monoclinic Nb2SrO6, holes by HSE06+SOC (remark: The holes are so heavy that they may hop rather than move in bands, which the calculation assumes) -> Seebeck coefficient α for a doping density of 1e+18/cm³ at 900 K 853 μV/K, Seebeck coefficient α for a doping density of 1e+19/cm³ at 900 K 655 μV/K, Seebeck coefficient α for a doping density of 1e+20/cm³ at 900 K 456 μV/K, Seebeck coefficient α for a doping density of 1e+21/cm³ at 900 K 257 μV/K